{"formula": "monoclinic Bi2Sb3GaTe9", "sg": "Cm", "case": "atomically thin sheet, 2 layers", "xc": "rVV10", "remark": "doubtful: the gap is so narrow that the bands may be crossed or inverted", "theoretical band gap [eV]": 0.14}
{"formula": "VNi2Ge", "sg": "P21/m", "case": "(010) surface, 5.7 Å film", "xc": "DFT-PBEsol", "work function [eV]": 4.72}
{"formula": "trigonal TiSi7C8", "sg": "P3m1", "case": "N(C) center (site 4 of 8), 12.5% N", "xc": "DFT-HSE06", "remark": "doubtful", "net spin moment of the cell [μB]": 0.040, "largest spin moment on one atom [μB]": 0.026}
{"formula": "orthorhombic Mg3S2Se(0 1 0)", "sg": "Immm", "case": "13.2 Å film", "xc": "HISS", "electron affinity [eV]": 2.40}
{"formula": "hexagonal Ti4SbN2S(11-20)", "sg": "P-6m2", "case": "7.9 Å film", "xc": "DFT-PBEsol", "density of states within about 0.2 eV of the Fermi level [states/eV per atom]": 0.591}
{"formula": "ScNiAlN", "sg": "P4/nmm", "xc": "MS-B86bl", "remark": "doubtful: it includes the strain energy of another functional's geometry", "formation energy [eV/atom]": -0.90}
{"formula": "Ti4Ag3", "sg": "I4/mmm", "case": "Hf substituting for Ti (site 1 of 2), 1 in 20", "xc": "DFT-PBEsol", "substitution energy [eV]": 0.07}
{"formula": "hexagonal Mn6Ge2P(10-10)", "sg": "P-62m", "case": "16.4 Å film", "xc": "r²SCAN+rVV10", "work function [eV]": 4.35}
{"formula": "ScTe", "sg": "P63/mmc", "case": "Mn substituting for Sc, 1 in 16", "xc": "DFT-HSE06", "density of states within about 0.4 eV of the Fermi level [states/eV per atom]": 0.457, "spin polarisation near the Fermi level [%]": 0.13, "net spin moment of the cell [μB]": 4.796, "largest spin moment on one atom [μB]": 4.509}
{"formula": "tetragonal TiAg4", "sg": "I4/m", "xc": "rev-vdW-DF2", "theoretical band gap [eV]": 0.00}
{"formula": "rhombohedral InGaF6(11-20)", "sg": "R-3", "case": "10.3 Å film", "xc": "PET-MAD-S 1.6 (machine-learned potential)", "surface energy [J/m2]": 0.83}
{"formula": "D022 NbPd3", "sg": "I4/mmm", "xc": "PBEsol+DMFT", "largest lasting moment of a d shell in the paramagnet [μB]": 0.176, "largest instantaneous moment of a d shell [μB]": 1.772}
{"formula": "monoclinic Cu4SiGeTe6", "sg": "Cm", "xc": "DFT-HSE06", "volume [Å³/atom]": 26.7}
{"formula": "tetragonal SnGe2", "sg": "I-4m2", "case": "Sb(Ge) center (next to 4 Sn), 1 in 20", "xc": "DFT-r2SCAN", "density of states within about 0.4 eV of the Fermi level [states/eV per atom]": 0.155}
{"formula": "tetragonal MgYPt2", "sg": "P4/mmm", "xc": "PET-MAD-S 1.6 (machine-learned potential)", "remark": "doubtful: it relaxed to a cell whose proportions differ from the given one's by over 8%", "bulk modulus [GPa]": 104}
{"formula": "cubic CrCu7", "sg": "Fm-3m", "xc": "r²SCAN-L", "density of states within about 0.4 eV of the Fermi level [states/eV per atom]": 0.356, "spin polarisation near the Fermi level [%]": -5.13, "largest spin moment on one atom [μB]": 3.493}